Q: What does r2SCAN+rVV10 give for the band of the C-H stretch of CH bonded to two O (one mode per cell) at the reacting site after the step O-HfCl3* + HCOOH → O-HfCl2(O2CH)* + HCl (earlier: HfCl4 binds at O-H and loses Cl as HCl) on α-cristobalite SiO2(101) with 4.9 single silanols per nm² (1.6 nm² cell) (remark: such values missed their lab check in r2SCAN+rVV10; the product may have lower forms)?
A: The harmonic wavenumber is 3067 cm-1, the anharmonic wavenumber (Morse estimate) is 2938 cm-1 and the harmonic wavenumber with D in place of H is 2275 cm-1.

Task: estimate the RPBE at r2SCAN's lattice result for the S_{C}–C_{i} center in 4H-SiC (#186) (4H polytype, charge +1, C1 symmetry, local vibrational mode: the highest of 2 found about its light atoms, mainly a stretch of C-C).
Answer: harmonic wavenumber 1376 cm-1

Task: estimate the r2SCAN+rVV10 result for a gain peak (mostly the Si-H stretch of SiH bonded to three Si) in the infrared difference spectrum (after less before, reacting groups only, field normal to the surface, 20 cm-1 line width) of the step Ge2H6(g) → GeH3* + GeH3* (at two bonded surface atoms (bare Si and bare Ge)) on otherwise hydrogen-terminated Si(110) surface (1.3 nm² cell) (remark: the product may have lower forms).
Answer: harmonic wavenumber 2179 cm-1

Q: What does RPBE at r2SCAN's lattice give for the Ca_{Ga}–F_{i} center in GaN (charge -1, C1 symmetry, local vibrational mode: the 3rd highest of 9, mostly of atoms other than the defect's F) (remark: may lie within the host's longitudinal optical band)?
A: The harmonic wavenumber is 800 cm-1.

Q: What does DFT-PBEsol give for the band of the Mo-Cl stretch of Cl bonded to Mo (the lower in wavenumber of 2 such; one mode per cell) at the reacting site after the step O-MoCl4* + H2O → O-MoCl3(OH)* + HCl (earlier: MoCl5 binds at O-H and loses Cl as HCl) on OH-terminated α-Al2O3(0001) with 15.3 bridging OH nm⁻² (1.4 nm² cell) (remark: such values missed their lab check in r2SCAN+rVV10; the product may have lower forms; less sure, as it couples to atoms that were held)?
A: The harmonic wavenumber is 310 cm-1.

Q: What does PBEsol at r2SCAN's lattice give for Al on Y's site next to Si on Y's site in cubic Y2O3 (Ia-3) (charge +1, C1 symmetry, local vibrational mode: the highest of 5, mainly a stretch of O-Si) (remark: its lab check passed, but had no case like this)?
A: The harmonic wavenumber is 803 cm-1.

Q: What does rev-vdW-DF2 give for the band of the antisymmetric deformation of CH3 bonded to N (mixed with the umbrella of CH3 bonded to N; 16 modes per cell) at the reacting site after the step Hf(NMe2)4 → Hf(NMe2)3* + NMe2* on unpassivated Ge(100) reconstructed into asymmetric dimers with p(2×2) periodicity (1.3 nm² cell) (remark: the product may have lower forms)?
A: The harmonic wavenumber (intensity-weighted mean) is 1417 cm-1.

Task: estimate the DFT-PBEsol result for the band of the bend of CH bonded to two C and Co (mixed with the C-C stretch of CH bonded to two C and Co; the highest in wavenumber of 6 such; 2 modes per cell) at the reacting site after the step CoCp(CO)2 → Co(C5H5)(CO)* + CO* on bare Ir(111) (1.0 nm² cell) (remark: such values missed their lab check in r2SCAN+rVV10; the product may have lower forms).
Answer: harmonic wavenumber (intensity-weighted mean) 1398 cm-1

Q: What does DFT-PBEsol give for the band of the antisymmetric C-H stretch of CH3 bonded to Si (2 modes per cell) at the reacting site after the step SiMe3(NMe2) → SiMe3* + NMe2* on bare Mo(110) (1.1 nm² cell) (remark: such values missed their lab check in r2SCAN+rVV10; the product may have lower forms)?
A: The harmonic wavenumber (intensity-weighted mean) is 3022 cm-1.

Q: What does rev-vdW-DF2 give for the band of the wag of NH2 bonded to Ru and Si (one mode per cell) at the reacting site after the step Ru(dmbd)(CO)3 → Ru(dmbd)(CO)2* + CO (dmbd = 2,3-dimethylbutadiene) on (0001) face of beta-Si3N4 carrying 6.0 NH2 sites and 6.0 NH sites per nm² (1.5 nm² cell) (remark: such values missed their lab check in r2SCAN+rVV10; the product may have lower forms)?
A: The harmonic wavenumber is 935 cm-1.

Task: estimate the DFT-r2SCAN result for the Al_{La}–Al_{La} center in hexagonal La2O3 (#164) (charge 0, Ci but nearly C2h symmetry, local vibrational mode: the 4th highest of 7) (remark: its lab check passed, but had no case like this).
Answer: harmonic wavenumber 686 cm-1

Q: What does DFT-PBEsol give for the band of the skeletal bend at N bonded to two C and two Ru (mixed with the rock of CH3 bonded to N; symmetric Ru-N stretch of N bonded to two C and two Ru; the highest in wavenumber of 3 such; one mode per cell) at the reacting site before the step NMe2* → MeN=CH2* + H* (earlier: NMe2 is adsorbed alone) on clean (0001) surface of ruthenium (1.0 nm² cell) (remark: such values missed their lab check in r2SCAN+rVV10)?
A: The harmonic wavenumber is 500 cm-1.